| Crystal | Symmetry | Theory | Result |
|---|---|---|---|
| Cd2LaNaO4 | No. 139 | r²SCAN | O 2p orbital occupancy per atom 5.1; occupied O 2p band center relative to the valence band maximum -1.55 eV |
| V3W | Immm | r²SCAN | Bader volume averaged over V sites 11.8 Å³; Bader volume averaged over W sites 20.3 Å³ |